Computed values

SrBe<sub>2</sub>N<sub>2</sub> (strontium beryllium nitride) in I4/mcm, No. 140, start: r²SCAN by G₀W₀@r2SCAN => smallest vertical quasi-particle gap at the G₀W₀ level with an r²SCAN reference 3.72 eV, r2SCAN-based G0W0 direct–fundamental gap difference 0.15 eV
Ca<sub>6</sub>TaO<sub>8</sub> (calcium tantalum oxide) in Fm-3m, No. 225 by r2SCAN (remark: the magnetic order is undecided) => largest atom-resolved magnetic moment 0.07 μB, magnetization 0.01 T, spin polarization ratio at the Fermi energy (absolute value) 19 %
Hf-Co-In compound Hf<sub>4</sub>Co<sub>2</sub>In<sub>5</sub> in P2/m, No. 10, (1 0 -1) slab by r2SCAN => electron work function 4.5 eV
SrMg<sub>5</sub>Ge<sub>2</sub> (strontium magnesium germanide) in Immm, No. 71, Cd interstitial defect by r2SCAN => binding energy of a single interstitial Cd atom -1.51 eV, ΔV<sub>rel</sub>(Cd_i) 26.1 Å³, M<sub>tot</sub>(host cell + one Cd atom) − M<sub>tot</sub>(host cell) 0.00 μB
Sc<sub>3</sub>SnB (scandium tin boride) in Pm-3m, No. 221 by r2SCAN => elongation of the equilibrium crystal habit 1, degree of flatness of the equilibrium particle shape 1, percentage area of the main crystallographic form in the equilibrium habit 52 %, weighted surface energy of the Wulff shape 1.537 J/m^2, energy of formation of a 5 nm nanocrystal -0.438 eV atom⁻¹, sphericity of the Wulff shape 0.93
Ag2ZnSiS4 in Pc by r2SCAN => donor level depth E<sub>C</sub> − E<sub>D</sub> (hydrogenic model) 46.0 meV, donor Bohr radius 18.4 Å, static dielectric constant for point-charge screening 8.5
Ti-Nb-Sn compound Ti<sub>2</sub>NbSn in Cmcm, No. 63, Cl interstitial defect by r2SCAN => binding energy of a single interstitial Cl atom -0.86 eV, ΔV<sub>rel</sub>(Cl_i) 18.0 Å³, M<sub>tot</sub>(host cell + one Cl atom) − M<sub>tot</sub>(host cell) 0.00 μB
Ca<sub>11</sub>(CN<sub>2</sub>)<sub>2</sub>N<sub>6</sub> in P4<sub>2</sub>/mnm, No. 136 by G₀W₀@r2SCAN => computed G0W0 band gap 1.97 eV
AgHg2GaSe4 in I-42m by r2SCAN => modulus of rigidity 15 GPa, elastic modulus (E) 42 GPa
ZrTi<sub>3</sub>N (zirconium titanium nitride) in Pm-3m, No. 221 by r2SCAN => cell volume per atom 15 Å3/atom
Sr<sub>5</sub>Bi<sub>3</sub>O (strontium bismuth oxide) in I4/mcm, No. 140 by r2SCAN => magnetic moment per atom 0.0 μ_B/atom
Cu2MgSiSe4 in Pmn21 by HSE06 => computed minimum direct energy gap 2.11 eV, computed electronic band gap E<sub>g</sub> with SOC included 2.08 eV, theoretical density 4.61 g cm⁻³, formation energy with respect to competing phases -16 meV atom⁻¹; vs observed: density = 4.676 g/cm³ (orthorhombic, single crystal, calculated from X-ray cell)
VSi15N32 in R-3, (40-41) surface by r2SCAN => surface energy 3.3 J/m^2
CaCN2 in R-3m by r2SCAN+rVV10 => theoretical density 2.32 g cm⁻³, formation energy with respect to competing phases -451 meV atom⁻¹, atomisation energy per atom 5.94 eV atom⁻¹; vs observed: density = 2.29 g/cm³ (trigonal, 293 K)
Fe-Al-Sn compound FeAlSn in I4mm, No. 107 by r2SCAN => theoretical density 7.09 g cm⁻³, formation energy with respect to competing phases 330 meV atom⁻¹, atomisation energy per atom 3.66 eV atom⁻¹, total DOS at the Fermi energy 0.22 per eV per atom
Ga<sub>2</sub>SiTe in P-4m2, No. 115 by HSE06 => computed minimum direct energy gap 1.71 eV, computed electronic band gap E<sub>g</sub> with SOC included 0.68 eV
Sc3CoC4 in Immm by r2SCAN => largest atom-resolved magnetic moment 0.59 μB, magnetization 0.00 T, spin polarization ratio at the Fermi energy (absolute value) 0.00 %, energy of the lowest non-ferromagnetic order relative to the ferromagnetic state -6 meV per magnetic atom
Ba<sub>2</sub>ZnAs<sub>2</sub> (barium zinc arsenide) in Ibam, No. 72 by r2SCAN+rVV10 => modulus of rigidity 22 GPa, elastic modulus (E) 57 GPa
Ta-Be-Zn compound TaBeZn in Imma, No. 74, (1 1 0) slab by r2SCAN => electron work function 4.0 eV
fergusonite gadolinium orthoniobate by r2SCAN => magnetic moment per atom 0.0 μ_B/atom
Ti-Pd-Al compound TiPd<sub>3</sub>Al in Cmcm, No. 63 by r2SCAN => formation enthalpy -0.8 eV atom⁻¹
Sb<sub>16</sub>Se<sub>21</sub>S<sub>3</sub> in P-1, No. 2, O interstitial defect by the study of a defect (r2SCAN+rVV10, against HSE06's band edges) => defect formation energy for a midgap Fermi level, minimized over the allowed atomic chemical potentials 0.78 eV, ΔE<sub>f</sub> of the interstitial (E<sub>F</sub> at mid-gap, μ of the pure element) -1.22 eV
Ca<sub>2</sub>Sn<sub>3</sub>O<sub>8</sub> (calcium tin oxide) in C2/m, No. 12 by r2SCAN+U, scaled to measurement => Mn²⁺ emission energy (r2SCAN+U) 2.02 eV
Fe-Sn compound Fe<sub>5</sub>Sn in C2/m, No. 12, elements: metals by r2SCAN => lowest antisite pair formation energy 0.43 eV
Ag-Zn-Al compound Ag<sub>8</sub>Zn<sub>4</sub>Al in C2/m, No. 12, non-spin-polarized by r2SCAN => formation enthalpy 0.0 eV atom⁻¹
CdZnSi<sub>2</sub>As<sub>4</sub> in I-4, No. 82, neutral missing Si atom by r2SCAN => change in net magnetic moment per vacancy 0.00 μB
Sc-Pd-Ag compound Sc<sub>2</sub>PdAg in P4/mmm, No. 123, (1 0 2) slab by r2SCAN => surface energy 1.2 J/m^2
TlSc<sub>24</sub>In<sub>7</sub>S<sub>48</sub> (thallium scandium indium sulfide) in R3, No. 146 by r2SCANh => computed electronic band gap E<sub>g</sub> with SOC included 1.94 eV, theoretical density 3.51 g cm⁻³, formation energy with respect to competing phases 53 meV atom⁻¹
Y-Cu-Sn compound YCu<sub>5</sub>Sn in Pnma, No. 62 by r2SCAN => E<sub>ad</sub> of H using r²SCAN -0.569 eV
magnesium trifluoromethanesulfonate in R-3, No. 148 by HSE06+D3 => formation enthalpy -1.7 eV atom⁻¹
Fe-Rh compound Fe<sub>12</sub>Rh in R-3, No. 148 by r2SCAN => magnetic moment per atom 2.6 μ_B/atom
PdPt4 in Immm, (110) surface by r2SCAN => surface energy 1.7 J/m^2